First-principles data

r²SCAN gives an H atom (of a hydroxyl; nearest O at 0.971 and 2.50 Å; its O has Zn at 2.00 Å (which has 4 O), In at 2.33 Å (5 O), In at 2.48 Å (4 O)) at interstitial H (charge -1; as a hydroxyl; nearest metals Zn at 2.5 Å, In at 2.8 Å, Ga at 2.9 Å, In at 2.9 Å and Ga at 3.5 Å) in low-density amorphous structure of InGaZnO4 at 4.75 grams per cubic centimetre (remark: such values missed their lab check, which had only other elements; a learned potential made the glass; it may ionize in a larger cell; metals trap two of the electrons, and in HSE06 such forms are almost never as stable as charge +1; includes a lasting rearrangement of the glass) a nuclear quadrupole coupling constant C_Q of ²H of 0.291 MHz and an asymmetry parameter η of the electric field gradient tensor of 0.03.